Simulation summary

Task: estimate the DFT-LDA result for MoSe2 (4 ML, layer sequence AbA BcB AbA BcB) (sites lettered from the bottom, anions in capitals, doped by two symmetric gates, carriers at 300 K, atoms held fixed) (remark: not checked against measurements).
Answer: share of the carriers on layer 3 from the bottom with 1×10¹³ electrons per cm² 0.38, share of the carriers on layer 4 from the bottom with 1×10¹³ electrons per cm² 0.15, share of the carriers on layer 1 from the bottom with 3×10¹³ electrons per cm² 0.22, share of the carriers on layer 2 from the bottom with 3×10¹³ electrons per cm² 0.27, share of the carriers on layer 3 from the bottom with 3×10¹³ electrons per cm² 0.34 and share of the carriers on layer 4 from the bottom with 3×10¹³ electrons per cm² 0.17